First-principles data

We ran r²SCAN shifted to the HSE06 gap on La3BeSbS7 (space group P63) and found that its ordinary index n_o at 589 nm (E ⊥ c) is 2.93 and its refractive index n in the crystallographic c direction at λ = 589 nm is 2.94.
We ran HSE on C13H10ClNO2 (space group P-1) and found that its calculated bandgap is 2.94 eV.
When KDy(SO4)2·H2O (space group P21/c) is calculated with r²SCAN, the electron effective mass m* is 0.65 m_e.
When PbLa2F8 (space group C2/m) is calculated with r²SCAN, the mean Bader atomic volume of lead is 20.0 Å3, the mean Bader atomic volume of lanthanum is 17.1 Å3 and the mean Bader atomic volume of fluorine is 13.1 Å3.
We ran r²SCAN+rVV10 on CuIn5Se8 (space group P-42m) and found that its average volume per atom is 27.5 A^3/atom.
When YNi4 (space group C2/m) is calculated with r²SCAN + SOC, the magneto-crystalline anisotropy energy density K_MCA is 0.12 MJ/m³, the magnetic anisotropy ΔE is 0.013 meV per magnetic atom and the spin-only saturation magnetization μ₀M_s is 0.20 T.
When Hf4BC2 (space group Cmcm) is calculated with r²SCAN, the formation energy per atom is -0.81 eV per atom.
When Ir2Cu3 (space group R-3m) is calculated with r²SCAN, the calculated band gap including spin-orbit coupling is 0.00 eV.
We ran r²SCAN+rVV10 shifted to the HSE06 gap on AgSnH2F8 (space group P-1) and found that its n(0) is 1.54, its ion-clamped dielectric constant is 2.37, its refractive index at 589 nm is 1.57, its long-wavelength refractive-index anisotropy is 0.184, its birefringence at 589 nm is 0.214 and its Abbe value is 24.
We ran r²SCAN+rVV10 on LaYSe2 (space group R3m) and found that its density of states at the Fermi level is 0.26 per eV per atom.
We ran r²SCAN+rVV10 on Co(ClO4)2 (space group R-3) and found that its calculated bandgap is 1.84 eV.
We ran r²SCAN on ScNiPtAl (space group F-43m) and found that its average net Bader charge per Sc atom is 1.60 e, its average net Bader charge per Ni atom is -0.73 e, its average net Bader charge per Pt atom is -2.50 e and its average net Bader charge per Al atom is 1.63 e.
When KNiIrCl6 (space group P312) is calculated with r²SCAN+U+rVV10, the calculated bandgap is 2.34 eV.
We ran r²SCAN+rVV10 on NaBaAs (space group P-62m) and found that its electron effective mass m* is 0.35 m_e.
When HoZn2 (space group Imma) is calculated with r²SCAN, the plasma frequency is 4.26 eV, the r.m.s. Fermi speed is 5.22 ×10⁵ m/s, the ρλ is 15.0 ×10⁻¹⁶ Ω m², the smallest principal plasma frequency is 3.73 eV, the Drude plasma energy (maximum over directions) is 4.92 eV and the product of resistivity and electron mean free path along the most favourable axis is 12.7 ×10⁻¹⁶ Ω m².
We ran r²SCAN+U on NiPtO4 (space group Cmmm) and found that its average volume per atom is 10.4 A^3/atom.